orthorhombic perovskite ZnNaF$_3$
functional: HSE06 hybrid DFT
theoretical band gap: 6.45 eV

Ti$_3$GeO$_8$ (space group #10)
functional: HSE06 hybrid DFT
theoretical band gap: 3.19 eV

Mg2GaSbN4 (space group Pc)
functional: HSE06 hybrid DFT
theoretical band gap: 2.94 eV

Hg$_2$TeO$_5$ (space group #33)
functional: HSE06 hybrid DFT
theoretical band gap: 1.86 eV

Cu16Zn8TiSi7S32 (space group Cm), no spin
functional: r2SCANh
theoretical band gap: 1.92 eV

Cs$_3$OBr (space group #194)
functional: HSE06 hybrid DFT
theoretical band gap: 3.01 eV

VSn$_4$Cd$_3$Ag$_8$Se$_{12}$S$_4$ (space group #8)
functional: r2SCAN+rVV10
theoretical band gap: 0.00 eV

HgGa4As4S (space group R3m)
functional: r2SCAN+rVV10
theoretical band gap: 0.70 eV

ScCu2 (space group I4/mmm)
functional: DFT (PBEsol)
theoretical band gap: 0.00 eV

Ga$_2$Sr$_3$O$_6$ (space group #4)
functional: an optimally tuned hybrid with spin-orbit coupling
theoretical band gap: 5.92 eV

SnMn$_3$Li$_{24}$Cl$_{32}$ (space group #139)
functional: r2SCAN+U
theoretical band gap: 3.86 eV

Sr4Ti3Nb2O15 (space group R-3m)
functional: HSE06 hybrid DFT
theoretical band gap: 3.12 eV

La2Sb3O9H3 (space group Pnma)
functional: DD-RSH-CAM with spin-orbit coupling
theoretical band gap: 4.80 eV

LiNbO3-type SnMgO$_3$
functional: HSE06 hybrid DFT
theoretical band gap: 4.20 eV
experiment: SnMgO3 (phase not stated): optical gap = 3.38 eV (film, direct allowed, spray-deposited from 1:1 Mg:Sn solution, annealed at 500 C, Tauc plot)

Sc4Ni2In5 (space group Pbam)
functional: r2SCAN meta-GGA
theoretical band gap: 0.00 eV

Th$_3$BSe$_2$ (space group #12)
functional: r2SCAN+rVV10
theoretical band gap: 0.00 eV

ZnCu$_2$SiTe$_2$S$_2$ (space group #5)
functional: an optimally tuned hybrid with spin-orbit coupling
theoretical band gap: 1.82 eV

Ag2CdSiTe2Se2 (space group C2)
functional: G0W0 with spin-orbit coupling
theoretical band gap: 1.29 eV

Sn$_{15}$Zn$_{16}$RuSb$_{16}$As$_{16}$ (space group #1)
functional: HSE06 hybrid DFT
theoretical band gap: 0.72 eV

Sb$_2$POF$_{13}$ (space group #14)
functional: DD-r2SCANH with spin-orbit coupling
theoretical band gap: 11.17 eV

Mn16Cr7RhO32 (space group P-1)
functional: HSE06 hybrid DFT
theoretical band gap: 2.64 eV

KSi2N3 (space group Cmc21)
functional: an optimally tuned hybrid
theoretical band gap: 5.85 eV

InAu (space group #62)
functional: r2SCAN meta-GGA
theoretical band gap: 0.00 eV
experiment: InAu (phase not stated): band gap = 0 eV (a metal, no gap)

CdZnSi2P4 (space group I-4)
functional: HSE06 hybrid DFT
theoretical band gap: 2.11 eV